Simulation summary

DFT-r2SCAN predicts that orthorhombic YReMn in Imma has an E_f of -0.13 eV/atom. DFT-PBE predicts that tetragonal HfGe₂O₆ in P4₂/mnm has an E_f of -2.13 eV/atom. r2SCAN+rVV10 predicts that orthorhombic LaAuO₂ in Cmcm has a V/N of 17.3 A^3/atom. r2SCAN+rVV10 predicts that rhombohedral NiVO₃ in R3̄ (remark: the magnetic order is undecided) has a largest site-resolved magnetic moment of 1.54 μB and a saturation magnetization of 0.00 T. r2SCAN+U predicts that orthorhombic NiMo₂O₆ in Pnnm has a largest site-resolved magnetic moment of 1.67 μB, a saturation magnetization of 0.00 T and an energy by which FM order is favored over the best competing order of -28 meV per magnetic atom. DFT-r2SCAN gives K3Rh5Te10 in C2/m a V/N of 30.7 A^3/atom. DFT-HSE06 predicts that orthorhombic LaYF₆ in Pmn2₁ has a theoretical direct gap E_g^dir of 9.74 eV. DFT-r2SCAN predicts that rhombohedral Cs₂YAlF₆ in R3m has a V/N of 27.4 A^3/atom. DFT-PBE gives Sr3PbS4 in Pm-3m a theoretical energy gap of 1.52 eV. DFT-PBE gives MgZn2-type DyMg₂ a rigidity modulus of 22 GPa and a Young's modulus E of 56 GPa. DFT-r2SCAN predicts that trigonal Sc₂Pt₃Zn in P3̄m1 has a magnetization M of 0.00 μ_B/atom. PBEsol+DMFT at 600 K, paramagnetic gives rhombohedral CsCr(CO₃)₂ in R3̄ a largest unscreened (instantaneous) local moment along one axis within DMFT of 3.09 μB, a maximum single-axis long-lived local moment of the paramagnetic phase from DMFT of 3.0 μB and a paramagnetic bandgap E_g calculated with DMFT of 2.6 eV. DFT-r2SCAN predicts that monoclinic Tl₂HfSe₃ in P2₁/m has a compression modulus of 27 GPa. HSE06+D3 predicts that orthorhombic Mo₂S₂ICl in Imm2 has a theoretical energy gap of 1.89 eV. r2SCAN+U gives triclinic Ga₂Cr₃O₈ in P1 a volumetric mass density of 5.54 g/cm3. r2SCAN+U fit to orders, mean field gives Sr2NiO2Cl2 in I4/mmm (transition: Néel) a mean-field Néel temperature T_N from energy mapping of 353 K.